crystal  case  functional  remark  Si 2p3/2 binding energy (referenced to the vacuum level of the adsorbate-free surface, calibrated to one measured line) [eV]  Si 2p3/2 chemical shift referenced to the substrate's own Si 2p3/2 line [eV]  Si 2p3/2 CLS in the initial-state approximation, relative to the substrate peak [eV]  final-state contribution to the Si 2p3/2 core-level shift relative to the substrate peak [eV]
bare Si(100) in the p(2×2) buckled-dimer reconstruction  surface Si atom (bonded to 3 Si, and to N of the adsorbate; 0.2 Å below the adsorbate-free surface's top heavy atom) beside reacted Ta(NtBu)(NEt2)3 (split into C12H29N3Ta (on Si) and C4H10N (on Si)), coverage 0.42 × 10¹⁴ cm⁻²  r2SCAN ΔSCF on r2SCAN+rVV10 geometries  its lab check passed, but had no case like this; other products may be lower  104.39  0.14  -0.07  0.21